- FeCoPt2 in Cm, (010) slab, 8.0 Å film: r2SCAN meta-GGA E_vac − EF 4.61 eV
- MgPbBr4 in P2/m, sheet, 1 layer: r2SCAN+D3(BJ) energy of cleavage 0.18 J/m2
- Sr2IrNiO6 in I4/m, (100) slab, 8.2 Å film: HSE06 hybrid DFT (remark: doubtful) computed E_gap 0.38 eV
- RhGe4 in P3121, In_Ge defect (site 1 of 3), 1 in 24: HSE12s DOS near EF (about ±0.4 eV) 0.218 states/eV per atom
- In2AlSb3 in Imm2, (010) surface, 13.6 Å film: HSE06@PBE computed E_gap 1.30 eV
- Hf2Zr2S5Te3, As_S defect (site 3 of 5) in a sheet, 1 in 15: r2SCAN+rVV10 (remark: doubtful) substitution energy 2.44 eV
- BaZnCO3F2 in P63/m, B_C defect, 16.7% B: HSE06 hybrid DFT lattice constant a 4.879 Å, unit-cell parameter c 9.965 Å, average bond length at the dopant site (3 nearest neighbors) 1.347 Å, relative change in volume per atom 0.328 %
- Al3As2Sb in Pmn21, (010) surface, 12.4 Å film: DFT (PBEsol) ionization energy 5.03 eV
- FeNiB in Pnma, O_B defect, 1 in 8: DFT-LDA (remark: doubtful: it includes the strain energy of another functional's geometry) substitution energy 0.42 eV
- MgPd5Te in P4/mmm, V_Te× defect, 28-atom cell: r2SCAN meta-GGA mean outward relaxation of the nearest neighbours around the defect -0.101 Å, greatest distance moved by any host atom 0.106 Å
- Ba2PdPH in P21/m: PET-OMAD-S (machine-learned potential) B0 32 GPa
- Mg3ZnSeS2Te in Pmm2: HSE06 hybrid DFT Mg3ZnSe3Te–Mg3ZnS3Te mixing energy (Pmm2 endmembers as reference) 9.751 meV/atom
- RbK2PtO4 in I-4m2, (100) slab, 15.8 Å film: r2SCAN meta-GGA E_vac − EF 4.59 eV
- Mg3Cd3STe5 in P3m1, V_Cd× defect (next to 4 Te), 48-atom cell, from the pure elements: rMS-RPBEl (remark: doubtful: it includes the strain energy of another functional's geometry) ΔEf 2.44 eV
- C11b Ti2Pd, Lu_Ti defect, 1 in 18: r2SCAN+SOC DOS near EF (about ±0.4 eV) 0.716 states/eV per atom
- NbW3Se6Te2 in P3m1, Nb_Te× defect (site 1 of 2), 36-atom cell: r2SCAN+rVV10 DOS near EF (about ±0.4 eV) 0.344 states/eV per atom